Computed values

RbNaCdTeSe [Ama2] by vdW-DF-cx -> energy of mixing from RbNaCdTe2 and RbNaCdSe2 in the P2/m structure 4.544 meV/atom
CrSnO2 [P63/mmc], neutral Sn-on-Cr antisite, 32-atom cell, from the pure elements by r2SCAN -> formation energy 2.66 eV
ZrPd14Sn [P4/mmm], neutral Pd vacancy (site 3 of 5), 32-atom cell, from the pure elements by r2SCAN -> formation energy 1.61 eV
Co2NiAl [R3m], Zn-for-Al substitution (next to 6 Al and 6 Co), 25% Zn-doped by r2SCAN -> density of states within about 0.4 eV of the Fermi level 0.771 states/eV per atom, spin polarisation near the Fermi level -51.77 %, net spin moment of the cell 15.31 μB, largest spin moment on one atom 1.961 μB
Sr4Al3In [Pm] by PET-OMat-S (machine-learned potential) -> volume 38.1 Å³ per atom
ScHfZn2 [P4/mmm] by SevenNet-l3i5 (machine-learned potential) (remark: without LO-TO splitting) -> highest zone-center phonon frequency 175 cm⁻¹
BaGaP2O8 [C2/m], S-for-P substitution, substituted fraction x = 1/8 by PET-MAD-S 1.6 (machine-learned potential) -> substitution energy 1.20 eV
K2NaInI4 [P2/m] by SevenNet-l3i5 (machine-learned potential) -> formation energy -1.27 eV per atom
Ni5Si3 [P6_3/mcm], Fe-for-Ni substitution (8-fold site), substituted fraction x = 1/20 by r2SCAN-L -> density of states within about 0.4 eV of the Fermi level 0.392 states/eV per atom
IrIn2 [I4/mcm], (101) face, 4.3-Å-thick slab by PBEsol -> density of states within about 0.2 eV of the Fermi level 0.495 states/eV per atom
Ru7Rh [P-6m2] by r2SCAN+rVV10 -> density of states within about 0.4 eV of the Fermi level 0.833 states/eV per atom
HgTlCl [P4/nmm] by r2SCAN+SOC -> volume 29.7 Å³ per atom
Ni2AlSi3 [C222_1] by SevenNet-l3i5 (machine-learned potential) -> bulk modulus 143 GPa
Mg4MnSTe4 [I-4] by PBEsol (remark: doubtful) -> hole mass (harmonic mean over directions) 0.511 m_e
MgAu2Sn [Fm-3m] by MACE-MPA-0 (machine-learned potential) -> lowest optical phonon at the zone centre (negative if imaginary) 54.21 cm⁻¹
Zr4As3 [I-43d], neutral Zr vacancy, periodic cell with 28 atoms by PBEsol -> density of states within about 0.4 eV of the Fermi level 0.554 states/eV per atom
Sc3CuO [Cmcm], (110) face, 12.5-Å-thick slab by HISS (remark: doubtful: it includes the strain energy of another functional's geometry) -> surface energy 1.45 J/m²
NiAu3As8 [R-3] by SCAN+rVV10 -> density of states within about 0.4 eV of the Fermi level 0.401 states/eV per atom
BaCuBiSe3 [P2_1/m], (010) face, 8.3-Å-thick slab by r2SCAN+SOC -> electron affinity 3.47 eV
Zr2Co2Sn [P4/mbm] by HSE06 -> density of states within about 0.2 eV of the Fermi level 0.299 states/eV per atom
Ni2ZnAl2 [P-3m1], neutral Ni vacancy, supercell size: 30 atoms, reference: pure elements by LDA (remark: doubtful: it includes the strain energy of another functional's geometry) -> formation energy 1.68 eV
Al2SiS [I-42d], (110) face, 15.7-Å-thick slab by HSE06 -> computed smallest direct gap 1.252 eV
BaZrAs2O8 [C2/m], Y substituting for Ba, 1 in 4 by HSE06 (remark: doubtful) -> net spin moment of the cell 0.249 μB, largest spin moment on one atom 0.105 μB
NpOS [P4/nmm], (100) face, 5.6-Å-thick slab by MACE-MPA-0 (machine-learned potential) -> surface energy 0.99 J/m²